DFT results

When C on O's site next to F on O's site in beta-Ga2O3 [C2/m] is calculated with HSE06, the transition level above valence band (+1/-1) is 3.14 eV and the transition level below conduction band (+1/-1) is 1.05 eV.